r2SCAN+D3(BJ)-ATM predicts that ZnInGaSe4 (I-4) has a static dielectric constant of 10. DFT (PBEsol) gives Zr3GeO8 (I-42m) a static dielectric constant of 25. DFT (r2SCAN) gives ZnAl2SiO6 (R3) a static dielectric constant of 12. DFT (PBEsol) gives FrBe2BO3F2 (R32) a static dielectric constant of 5. r2SCAN+D3(BJ) predicts that BaSrS2O8 (R-3) has a static dielectric constant of 8. When Ge (diamond, Fd-3m) is measured, the static permittivity is 16 (300 K). DFT (r2SCAN) predicts that Ge (P43212) has a static dielectric constant of 27. DFT (r2SCAN) gives BaSr2BPO3 (P63mc) a static dielectric constant of 12. DFT (r2SCAN) predicts that Li2Ga2Se3Te (C2) (+2% biaxial strain parallel to (010), zero out-of-plane strain) has a static dielectric constant of 9.